First-principles data

crystal & space group & case & method & result \\
\hline
Pt12CrTi3 & P4/mmm, No. 123 & neutral vacancy on the titanium sublattice (V_Ti) (site 1 of 2), 32-atom supercell & GGA-PBEsol & density of states within about 0.4 eV of the Fermi level 0.745 states/eV per atom; spin polarisation near the Fermi level 29.63 %; net spin moment of the cell 5.936 μB; largest spin moment on one atom 3.016 μB \\
W5V3 & P4/mmm, No. 123 & neutral vacancy on the tungsten sublattice (v_W) (next to 5 V and 9 W), 32-atom supercell & optPBE-vdW & density of states within about 0.4 eV of the Fermi level 0.742 states/eV per atom \\
BiBaSb & C2/c, No. 15 & - & SOGGA & density of states within about 0.4 eV of the Fermi level 0.510 states/eV per atom; energy of mixing from BaBi2 and BaSb2 in the Fd-3m structure 4.910 meV/atom \\
1T-platinum diselenide & P-3m1, No. 164 & substitutional lutetium on the platinum site (Lu_Pt), 1/9 substitution & LDA & density of states within about 0.4 eV of the Fermi level 0.260 states/eV per atom \\